Computed values

Task: estimate the DFT-r2SCAN result for ScNbRh6 (P-6m2).
Answer: resistivity times mean free path along worst axis 10.3 ×10⁻¹⁶ Ω m²

Q: What does DFT-r2SCAN give for Ca2PtSi2 (C2/m)?
A: The resistivity times mean free path along worst axis is 51.1 ×10⁻¹⁶ Ω m².